First-principles data

Within r²SCAN, BaMgAu4Sn2 (R-3m) is found to have a 400–700 nm absorption cross section per volume of a sphere in water in the small-particle limit of 16 μm²/μm³ and a 700–1350 nm absorption cross section per volume of a sphere in water in the small-particle limit of 3.2 μm²/μm³.

6H-AlCaSi (P6_3/mmc) was studied in r²SCAN, where its 400–700 nm absorption cross section per volume of a sphere in water in the small-particle limit equals 14 μm²/μm³ and its 700–1350 nm absorption cross section per volume of a sphere in water in the small-particle limit equals 9.3 μm²/μm³.

Within r²SCAN, Ni2GaAl (Fm-3m) is found to have a 400–700 nm absorption cross section per volume of a sphere in water in the small-particle limit of 20 μm²/μm³ and a 700–1350 nm absorption cross section per volume of a sphere in water in the small-particle limit of 10 μm²/μm³.

Ba2Zn4SnSi3 (P-4m2) was studied in r²SCAN, where its 400–700 nm absorption cross section per volume of a sphere in water in the small-particle limit equals 10 μm²/μm³ and its 700–1350 nm absorption cross section per volume of a sphere in water in the small-particle limit equals 6.7 μm²/μm³.

W3Fe (Cmmm) was studied in r²SCAN, where its 400–700 nm absorption cross section per volume of a sphere in water in the small-particle limit equals 11 μm²/μm³ and its 700–1350 nm absorption cross section per volume of a sphere in water in the small-particle limit equals 4.4 μm²/μm³.

Within r²SCAN, SnNiLu (Pnma) is found to have a 400–700 nm absorption cross section per volume of a sphere in water in the small-particle limit of 17 μm²/μm³ and a 700–1350 nm absorption cross section per volume of a sphere in water in the small-particle limit of 6.6 μm²/μm³.

Nb3HfMg4N8 (R-3m) was studied in r²SCAN, where its 400–700 nm absorption cross section per volume of a sphere in water in the small-particle limit equals 5.3 μm²/μm³ and its 700–1350 nm absorption cross section per volume of a sphere in water in the small-particle limit equals 22 μm²/μm³.

Within r2SCAN+rVV10, In3SbTe2 (I4/mmm) is found to have a 400–700 nm absorption cross section per volume of a sphere in water in the small-particle limit of 12 μm²/μm³ and a 700–1350 nm absorption cross section per volume of a sphere in water in the small-particle limit of 8.6 μm²/μm³.

Within r²SCAN, MnCu2Ge (P4/mmm) is found to have a 400–700 nm absorption cross section per volume of a sphere in water in the small-particle limit of 16 μm²/μm³ and a 700–1350 nm absorption cross section per volume of a sphere in water in the small-particle limit of 4.2 μm²/μm³.

GaIn3Ir2Ca2 (Cm) was studied in r²SCAN, where its 400–700 nm absorption cross section per volume of a sphere in water in the small-particle limit equals 19 μm²/μm³ and its 700–1350 nm absorption cross section per volume of a sphere in water in the small-particle limit equals 6.3 μm²/μm³.

Within r²SCAN, NiCoScSi2 (I-4m2) is found to have a 400–700 nm absorption cross section per volume of a sphere in water in the small-particle limit of 18 μm²/μm³ and a 700–1350 nm absorption cross section per volume of a sphere in water in the small-particle limit of 6.9 μm²/μm³.

Within r²SCAN, NiCo3Sc4 (P4/mmm) is found to have a 400–700 nm absorption cross section per volume of a sphere in water in the small-particle limit of 13 μm²/μm³ and a 700–1350 nm absorption cross section per volume of a sphere in water in the small-particle limit of 7.1 μm²/μm³.

PaHCl2 (P6_3/mmc) was studied in r2SCAN+rVV10, where its 400–700 nm absorption cross section per volume of a sphere in water in the small-particle limit equals 5.1 μm²/μm³ and its 700–1350 nm absorption cross section per volume of a sphere in water in the small-particle limit equals 16 μm²/μm³.

Within r²SCAN, Ga2CuY (Cmmm) is found to have a 400–700 nm absorption cross section per volume of a sphere in water in the small-particle limit of 20 μm²/μm³ and a 700–1350 nm absorption cross section per volume of a sphere in water in the small-particle limit of 7.4 μm²/μm³.

MnHgSe2 (R-3m) was studied in r2SCAN+rVV10, where its 400–700 nm absorption cross section per volume of a sphere in water in the small-particle limit equals 16 μm²/μm³ and its 700–1350 nm absorption cross section per volume of a sphere in water in the small-particle limit equals 5.6 μm²/μm³.

Within r²SCAN, Ru3NbTa4 (P4/mmm) is found to have a 400–700 nm absorption cross section per volume of a sphere in water in the small-particle limit of 8.4 μm²/μm³ and a 700–1350 nm absorption cross section per volume of a sphere in water in the small-particle limit of 3.3 μm²/μm³.